HSE06 on r2SCAN geometries run on low-density a-InGaZnO4 model with ρ = 4.75 g·cm⁻³, In atom (neighbours O at 2.09, 2.13, 2.20, 2.25, 2.30 and 2.44 Å; nearest metal Zn at 2.88 Å; 3.87 Å from the defect) at an O vacancy (charge +1; the missing O was bonded to 1 In and 3 Zn; nearest metals In at 2.1 Å, Zn at 2.1 Å, Zn at 2.4 Å, Zn at 3.0 Å and Zn at 3.1 Å) (remark: not checked against measurements; a learned potential made the glass; it may ionize in a larger cell; this method's Ga and In couplings were 30 to 70% too small in two measured radicals; the isotropic part lacks core polarization; this form is never the stable one in HSE06) finished: isotropic hyperfine interaction with the indium-115 nucleus = 137 MHz, ¹¹⁵In hyperfine coupling tensor principal component (smallest in magnitude) = 136 MHz, ¹¹⁵In hyperfine coupling tensor principal component (intermediate in magnitude) = 137 MHz, ¹¹⁵In A-tensor principal value (largest by absolute value) = 138 MHz
LDA run on ilmenite polymorph of CaTiO3, at zero stress (remark: not checked against measurements; the ilmenite-type cell's phonons weren't tested) finished: total energy with respect to the perovskite phase = 296.5 meV per formula unit
HSE06 (partly with r2SCAN force constants) + T-matrix and Boltzmann transport run on 3C-silicon carbide (space group #216), Cl in an interstitial position (Cl_{i}), 1×10²⁰ cm⁻³ of defects in the +1 charge state, neglecting phonon-carrier scattering (remark: the same calculation in r2SCAN missed its lab check on dopants that give free carriers; the defect's scattering is probably a little low; may not be converged in the phonon mesh; from a small supercell, whose images affect the defect strongly) finished: reduction in lattice thermal conductivity at 300 K = 55 %, increase in inverse thermal conductivity at 300 K = 2.2 m K/kW
PBE0-D3(BJ)/SMD//B3LYP-D4 run on F⁻ attack on the germanium model cluster GeH(GeH3)F-GeH3 with Ge–Ge bond rupture in aqueous solution, 3 additional explicit water molecules, 1 M etchant, associative mechanism (remark: this method missed its lab check; ωB97M-V's barriers for Ge and SiGe are far above those from measured etch rates) finished: Gibbs energy of activation at 25 °C taken as the largest increase from the reactants or any preceding minimum = 129.6 kJ/mol, log10(k_Eyring/s⁻¹) per bond at 25 °C with 1 mol/L etchant = -9.9
RPBE run on a 6-atom In cluster on Ru(0001), unreacted with the surface (remark: the same calculation in r2SCAN+rVV10 missed its lab check; a larger cell may hold a lower, longer shape; the heaped form may be barely stable, or a saddle) finished: energy of the heaped or upright form less the flat-lying form = 0.96 eV
r2SCAN-D4//ωB97X-D3(BJ) run on vapor-phase conversion of IrCl3 and AlH3 into IrHCl2 and AlH2Cl by exchange of ligands (remark: not checked against measurements; strong spin-orbit coupling is left out) finished: ΔH_rxn at 298 K = -183.0 kJ/mol
HSE06 on r2SCAN geometries run on amorphous Ga-Zn-O with Ga:Zn = 2:1, O vacancy (charge +1; the missing O was bonded to 2 Ga and 2 Zn; nearest metals Ga at 2.2 Å, Ga at 2.3 Å, Zn at 2.4 Å, Zn at 2.6 Å and Ga at 3.5 Å) (remark: not checked against measurements; a learned potential made the glass; this form is never the stable one in HSE06) finished: rms width of the whole ESR spectrum from In, Ga and H hyperfine coupling = 89.2 mT, residual In, Ga and H hyperfine-induced ESR width without the dominant nucleus (SD of the full spectrum about its centre) = 2.3 mT, spin PR (fraction of the ~170-atom supercell) = 0.029
optB88-vdW//rev-vdW-DF2 run on surface-bound Br atom on Al-terminated Al3Ta(110) (remark: the same calculation in rev-vdW-DF2 missed its lab check) finished: Ead (negative = bound) = -3.43 eV, ΔEf [HBr(g)/H2(g) reference] = -1.80 eV